Computed values

r2SCAN meta-GGA run on bismuth indate (BiInO3) in R3c, #161 finished: lattice parameter a = 5.864 Å, c lattice constant = 14.61 Å, theoretical density = 8.512 g cm⁻³, average nearest-neighbor distance = 2.159 Å, mean bond length at the Bi site for 6-fold coordination = 2.404 Å
PET-OMat-S (machine-learned potential) run on Sc4P3Te in P63/mmc finished: elastic stiffness constant C44 = 67.63 GPa, Poisson's ratio (Voigt–Reuss–Hill average) = 0.234
GGA-PBEsol run on Pd6Au2Ag in C2/m, #12, (100) slab, slab thickness = 8.4 Å finished: electronic DOS in a window of about ±0.2 eV centered on the Fermi energy = 1.474 states/eV per atom
r2SCAN+rVV10 run on RuIr3Si2 in Pmc2_1, #26, Au_Ir (next to 6 Ir, 2 Ru and 5 Si), sublattice concentration 1/12 (remark: doubtful: it includes the strain energy of another functional's geometry) finished: ΔE_sub = 1.37 eV
r2SCAN meta-GGA run on CaMg4Ag2 in P4_2/mnm, #136, (001) slab, slab thickness = 11.3 Å finished: vacuum work function = 3.72 eV
PET-OMAD-S (machine-learned potential) run on In4SnTe5 in I4/mmm, #139 finished: average volume per atom = 29.4 Å³/atom
r2SCAN meta-GGA run on SrRuIr2Ga4 in R-3m, #166 finished: lattice parameter a = 4.213 Å, c lattice constant = 27.59 Å
HSE06 hybrid DFT run on BaCu2Se2 in Pnma, #62, (001) slab, slab thickness = 21.3 Å (remark: doubtful: it includes the strain energy of another functional's geometry) finished: specific surface energy = 0.65 J/m^2
PET-OMat-S (machine-learned potential) run on MnPt2Sn4 in R-3m, #166 finished: average volume per atom = 22.0 Å³/atom
GGA-PBEsol run on Fe3As in P63/mmc, (0001) surface, 10.5 Å film finished: specific surface energy = 1.43 J/m^2
r2SCAN meta-GGA run on NbVMn2 in P4/mmm, #123 finished: bulk modulus B0 = 240 GPa
HSE06 hybrid DFT run on Rb2LiAs in Cmcm, #63, (010) slab, slab thickness = 20.5 Å (remark: doubtful: the run may have ended in a false, metastable or unconverged electronic or spin state) finished: calculated band gap = 0.72 eV
SevenNet-0+D3(BJ) (machine-learned potential) run on RhAsTe in P2_13, #198, (001) slab, slab thickness = 6.2 Å finished: specific surface energy = 1.03 J/m^2
HSE06 hybrid DFT run on Sc4Ru3Ga in R-3m, neutral Sc vacancy (next to 1 Ga, 7 Ru and 6 Sc), 32-atom cell finished: electronic DOS in a window of about ±0.4 eV centered on the Fermi energy = 0.407 states/eV per atom
HISS run on Na4GaI5 in C2/m, #12, (100) slab, slab thickness = 6.6 Å (remark: doubtful: it includes the strain energy of another functional's geometry) finished: specific surface energy = 0.29 J/m^2
HSE06 hybrid DFT run on rhombohedral indium(III) oxide finished: median energy of optical excitations = 9.463 eV
r2SCAN meta-GGA run on WAlO4 in C2/m, #12, Ta_Al, sublattice concentration 1/6 finished: calculated widest gap in the density of states around EF = 1.217 eV, calculated HOMO-LUMO energy gap ΔEHL = 0.000 eV
r2SCAN meta-GGA run on ScIrSn in P-62m, (10-10) surface, 6.5 Å film finished: electronic DOS in a window of about ±0.2 eV centered on the Fermi energy = 0.655 states/eV per atom
mBEEF run on Y5Ge6 in Cmmm, Ga substituting for Ge (9-fold site), 8.33% Ga (remark: doubtful: the cells may differ in a second way, such as a distortion that only some of them made, so their differences needn't come from the stated change) finished: electronic DOS in a window of about ±0.4 eV centered on the Fermi energy = 0.425 states/eV per atom
r2SCAN+D3(BJ) run on beta-copper iodide in P-3m1, #164, 2D slab, layer count 1 finished: mh* (harmonic average over directions) = 0.577 m₀
GGA-PBEsol run on Y2InN in Cmcm, #63, (001) slab, slab thickness = 12.0 Å finished: specific surface energy = 1.06 J/m^2
DFT-LDA run on CaAl2O4 in P21/m, Na substituting for Al (site 1 of 2), 1 in 8 finished: cell spin magnetic moment = 2 Bohr magnetons, largest atomic spin magnetic moment = 0.466 Bohr magnetons
r2SCAN meta-GGA run on Sr3Fe2CoO9 in P-3m1 (remark: doubtful) finished: electronic DOS in a window of about ±0.4 eV centered on the Fermi energy = 0.248 states/eV per atom, spin polarisation in the vicinity of the Fermi level = -33.27 %
r2SCAN meta-GGA run on La2NiCuO6 in R-3, #148, (11-20) slab, slab thickness = 8.2 Å finished: electronic DOS in a window of about ±0.2 eV centered on the Fermi energy = 0.234 states/eV per atom
GGA-PBEsol run on Pu2Ni2Sn in P4/mbm, #127, (100) slab, slab thickness = 7.0 Å (remark: not the ground state) finished: magnetization M = 2.11 Bohr magnetons per atom
GGA-PBEsol run on VRh2Ga in I4/mmm, #139 finished: average volume per atom = 13.3 Å³/atom
HSE06 hybrid DFT run on yttrium oxyorthogermanate (Y2GeO5) in C2/c, #15, As_Ge, sublattice concentration 1/4 finished: lattice parameter a = 15.11 Å, lattice parameter b = 6.807 Å, c lattice constant = 10.47 Å, mean dopant-site bond length (CN = 4) = 1.797 Å, relative change in mean atomic volume = -0.092 %
HSE06 hybrid DFT run on In2BiTe in Cmcm, #63 (remark: doubtful: it includes the strain energy of another functional's geometry) finished: heat of formation = -0.15 eV/atom
MACE-MPA-0 (machine-learned potential) run on MnCoRh2Al4 in I4mm finished: average volume per atom = 13.0 Å³/atom
r2SCAN+D3(BJ)-ATM run on LiScSi2O6 in C2/c, N substituting for O (4-fold site), 1 in 24 finished: cell spin magnetic moment = 1 Bohr magnetons, largest atomic spin magnetic moment = 0.596 Bohr magnetons
HSE06 hybrid DFT run on TaTi3Si4 in Cmc21 finished: average volume per atom = 14.7 Å³/atom
HSE06 hybrid DFT run on Hf2Co3Ge in P63/mmc, (10-10) surface, 4.3 Å film finished: vacuum work function = 3.98 eV